With DFT-HSE06, we obtain for a beryllium dopant on a boron site in B1 S3 Tl3 in P21/m a (1+/1-) thermodynamic transition level above the valence band edge of 0.26 eV and a (1+/1-) thermodynamic transition level below the conduction band edge of 1.50 eV.
With DFT-HSE06, we obtain for interstitial hydrogen in B4 Ba2 O11 Sc2 in C2/c a (1+/1-) thermodynamic transition level above the valence band edge of 3.54 eV and a (1+/1-) thermodynamic transition level below the conduction band edge of 1.78 eV.
Calculations on Te vacancy in Cd2TeSe in P-4m2 with r²SCAN+rVV10 with HSE06 band edges (remark: further charges may be stable) yield a (2+/0) thermodynamic transition level above the valence band edge of 0.73 eV and a (2+/0) thermodynamic transition level below the conduction band edge of 0.62 eV.
Calculations on an erbium dopant on a calcium site in Ag1 Ca1 P1 in P-62m with r²SCAN with HSE06 band edges (remark: 4f levels left out) yield a (1+/0) thermodynamic transition level above the valence band edge of 0.15 eV and a (1+/0) thermodynamic transition level below the conduction band edge of 0.01 eV.